First-principles data

BiCu2Sn(11-20) surface [P-6m2, hexagonal], 8.5 Å thick film
functional: PBEsol
electron work function: 4.48 eV

C3Ta3Ti(11-20) surface [R3m, rhombohedral], 6.1 Å thick film
functional: LDA
electron work function: 4.09 eV

Pd, (001) film, about 14 Å thick, with Cu for the outermost Pd
functional: PBE
electron work function: 4.50 eV

WN [P63mc], (10-10) surface, 5.1 Å film
functional: PBE
electron work function: 4.90 eV
observed: WN (phase not stated): work function 5 eV (capacitor top electrode material)

AsNbPTa(010) surface [Imm2, orthorhombic], 5.2 Å thick film
functional: rev-vdW-DF2
electron work function: 4.66 eV

niobium monoxide (NbO) [Pm-3m, cubic], (110) face, 16.8 Å thick film
functional: r2SCAN
electron work function: 3.17 eV

ditantalum silicide (Ta2Si) [I4/mcm, tetragonal], (101) face, 5.8 Å thick film
functional: PBE
electron work function: 4.02 eV

PdPtSbBi [P3m1], (11-20) surface, 4.2 Å film
functional: PBEsol
electron work function: 3.89 eV